Calculated properties

Ca6Se8Y (Fm-3m) by r²SCAN+rVV10 → 4d orbital population per Y atom (occupied states) 1.9, 4p orbital population per Se atom (occupied states) 5.2, DOS-weighted average of E − EF over occupied Se 4p states -1.33 eV